DFT results

| formula | symmetry | experimental value | theory | result |
|---|---|---|---|---|
| La₄Co₂Sn₅ | #12 | - | DFT-r2SCAN | ρ_calc 7.13 g/cm³; ΔE vs. competing phases 52 meV atom⁻¹; atomization energy per atom 4.43 eV per atom; density of states at the Fermi level 0.34 per eV per atom |
| Ag₂CdSiTe₂S₂ | #5 | - | DFT-r2SCAN | ρ_calc 5.32 g/cm³; ΔE vs. competing phases 91 meV atom⁻¹; atomization energy per atom 3.11 eV per atom |
| Mg₃CoV₁₆O₃₆ | #79 | - | r2SCAN+U | ρ_calc 3.93 g/cm³; ΔE vs. competing phases 62 meV atom⁻¹ |
| SrTm7Ta8C16 | P-1 | - | DFT-r2SCAN | ρ_calc 11.68 g/cm³; ΔE vs. competing phases 90 meV atom⁻¹; density of states at the Fermi level 0.15 per eV per atom |
| LiMgPdSb | #216 | - | r2SCAN+rVV10 | ρ_calc 6.16 g/cm³; atomization energy per atom 3.16 eV per atom; density of states at the Fermi level 0.081 per eV per atom |
| TlSn₂Br₅ | #140 | - | r2SCAN+rVV10 | ρ_calc 5.71 g/cm³; ΔE vs. competing phases -17 meV atom⁻¹; atomization energy per atom 2.97 eV per atom |
| Fe₅Ga₂Al | #139 | - | DFT-r2SCAN | ρ_calc 7.35 g/cm³; ΔE vs. competing phases 91 meV atom⁻¹; atomization energy per atom 4.15 eV per atom; density of states at the Fermi level 0.56 per eV per atom |
| InAsTe₃ | #11 | - | r2SCAN+rVV10 | ρ_calc 6.32 g/cm³; ΔE vs. competing phases 25 meV atom⁻¹; atomization energy per atom 2.84 eV per atom |
| NiIrGa | #12 | - | DFT-r2SCAN | ρ_calc 13.76 g/cm³; ΔE vs. competing phases 17 meV atom⁻¹; atomization energy per atom 5.16 eV per atom; density of states at the Fermi level 0.45 per eV per atom |
| CaB₂C₄ | #38 | - | r2SCAN+rVV10 | ρ_calc 2.32 g/cm³; ΔE vs. competing phases -3 meV atom⁻¹; atomization energy per atom 6.83 eV per atom |
| two-layer pseudowollastonite (calcium metasilicate) | - | density 2.905 g/cm³ (α, pseudowollastonite) | DFT-r2SCAN | ρ_calc 2.92 g/cm³; ΔE vs. competing phases 17 meV atom⁻¹; atomization energy per atom 6.31 eV per atom |
| orthorhombic perovskite thulium orthoferrite | - | density 8.155 g/cm³ (single crystal, X-ray density, X-ray diffraction) | DFT-HSE06 | ρ_calc 8.30 g/cm³; ΔE vs. competing phases 10 meV atom⁻¹ |